CaPdBi [Pnma], (100) surface, 3.7 Å film by r2SCAN => mean distance to the nearest neighbour 2.705 Å, distance between the film's outermost nuclei 2.896 Å, shortest distance between two atoms 2.687 Å
tetragonal Sc2In3 [P4/m, tetragonal], (100) face, film thickness 17.7 Å by r²SCAN+D3(BJ) => work function 3.87 eV
monoclinic WAlO4 [C2/m, monoclinic], (110) face, film thickness 14.5 Å by PBEsol => electron affinity 4.63 eV
Hf2STe3 [C2/m] by r²SCAN-L => density of states within about 0.4 eV of the Fermi level 0.182 states/eV per atom
trigonal Rb2NbF6 [P-3m1, trigonal], O dopant on a F site, 5.56% O doping by rev-vdW-DF2 (remark: doubtful: the cells may differ in a second way, such as a distortion that only some of them made, so their differences needn't come from the stated change) => density of states within about 0.4 eV of the Fermi level 0.074 states/eV per atom
α-LiIO3, (10-10) face, film thickness 14.0 Å by PBEsol => calculated smallest direct gap 3.640 eV
tetragonal Ti2PtSi2 [P4/mbm, tetragonal], neutral Ti antisite on the Pt site, 30 atoms per supercell by OFR2 => density of states within about 0.4 eV of the Fermi level 0.626 states/eV per atom
cubic PtPdNi4 [F-43m, cubic], neutral vacancy on the Pd sublattice, 24 atoms per supercell by PBEsol+DMFT => largest lasting moment of a d shell in the paramagnet 0.646 μB, largest instantaneous moment of a d shell 1.049 μB
rhombohedral Y8Sb3PTe4 [R-3m, rhombohedral], neutral vacancy on the Y sublattice (next to 3 Sb and 3 Te), 32 atoms per supercell by PBEsol => density of states within about 0.4 eV of the Fermi level 0.332 states/eV per atom
cubic ScWCr4 [F-43m, cubic], Mo dopant on a W site, 25% Mo doping by r2SCAN => lattice constant a 6.885 Å, mean distance from the doped site to its 16 nearest neighbours 2.889 Å, change in volume per atom 0.090 %
monoclinic Co2RhPd12 [C2/m, monoclinic] by r²SCAN+rVV10 (remark: doubtful: it includes the strain energy of another functional's geometry) => energy of mixing from RhPd4 and CoPd4 in the R-3m structure -12.61 meV/atom
cubic KTaO3 [Pm-3m, cubic], As dopant on a Ta site, 12.5% As doping by PBEsol => onset of strong absorption (10 per μm) 3.009 eV, reflectance at 589 nm 19.23 %, refractive index at 589 nm 2.562, extinction coefficient at 589 nm 0.004, refractive index at 193 nm 1.054, extinction coefficient at 193 nm 1.262
SnSi4C2Ge3 [Imm2], (100) surface, 5.2 Å film by HSE06 => density of states within about 0.2 eV of the Fermi level 0.228 states/eV per atom
CsK3Au2Sb2 [Pm], neutral Cs vacancy, 32-atom cell by r2SCAN => net spin moment of the cell 0.992 μB, largest spin moment on one atom 0.079 μB
orthorhombic Au12In3Bi [Amm2, orthorhombic], neutral vacancy on the In sublattice (site 2 of 2), relative to the pure elements, supercell of 32 atoms by r2SCAN => formation energy 1.23 eV
monoclinic Zr5NbC6 [C2/m, monoclinic], (010) face, film thickness 4.9 Å by PBEsol => work function 3.34 eV
Na2Li2RuO4 [C2/m], Pb substituting for Li, 1 in 6 by r2SCAN (remark: not the ground state) => net spin moment of the cell 5 μB, largest spin moment on one atom 1.246 μB
Sc2Co3Al, (10-10) surface slab, about 9 Å thick, orientation given in the ordered crystal's axes, with iridium in place of the outermost cobalt by GAM => magnetic moment 0.36 μB per atom
Zr2PbC MAX phase by r²SCAN+SOC => density of states within about 0.4 eV of the Fermi level 0.404 states/eV per atom
Zr4Pd2Bi3Sb3 [Fmm2] by HSE06 (remark: doubtful: it includes the strain energy of another functional's geometry) => energy of mixing from Zr2PdSb3 and Zr2PdBi3 in the P-4m2 structure 23.31 meV/atom
trigonal Pt5Cu7 [P3m1, trigonal] by PBEsol => formation energy -0.09 eV per atom
KSnBr3 [Cmcm], (100) surface, 4.3 Å film by HSE06 (remark: doubtful: it includes the strain energy of another functional's geometry) => surface energy 0.08 J/m²
rhombohedral Be3HgTe3S [R3m, rhombohedral] by r2SCAN => hole mass (harmonic mean over directions) 0.297 m_e, shear modulus (Hill average) 30.60 GPa, Young's modulus (Hill average) 78.16 GPa, energy of mixing from Be3HgTe4 and Be3HgS4 in the P-43m structure 54.17 meV/atom, Poisson's ratio (Hill average) 0.277, longitudinal speed of sound in a polycrystal 4.165 km/s
tetragonal CrIr4 [I4/m, tetragonal], (001) face, film thickness 7.5 Å by PBEsol => work function 5.38 eV
trigonal MgZn3SSe3 [P3m1, trigonal], (11-20) face, film thickness 6.0 Å by PBEsol => electron affinity 3.51 eV
Ba2LaTaO6 [R-3] by SCAN => calculated widest gap near the Fermi level 4.159 eV, calculated gap between filled and empty levels 4.159 eV
Cr5Co [Cmmm], (100) surface, 7.9 Å film by PBEsol (remark: doubtful) => mean distance to the nearest neighbour 2.384 Å, distance between the film's outermost nuclei 5.981 Å, shortest distance between two atoms 2.365 Å
V2Se3 [P21/m], (010) surface, 6.5 Å film by PBEsol => surface energy 0.91 J/m²
cubic PoSe3 [Im-3m, cubic], Ag dopant on a Po site, on 1 of 16 sublattice sites by r2SCAN (remark: doubtful: the k-mesh, or the interpolation on it, may be too coarse) => density of states within about 0.4 eV of the Fermi level 0.435 states/eV per atom
triclinic TaNb2Si2Ge4 [P1, triclinic] by PET-OMAD-S (machine-learned potential) => volume 15.4 Å³ per atom
Nb2Se3, Ta substituting for Nb (site 1 of 2) in a sheet, 1 in 14 by HISS (remark: doubtful: the cells may differ in a second way, such as a distortion that only some of them made, so their differences needn't come from the stated change) => work function 5.36 eV
orthorhombic Ag2S3 [Fdd2, orthorhombic], (100) face, film thickness 12.0 Å by r²SCAN+D4 => calculated band gap 1.18 eV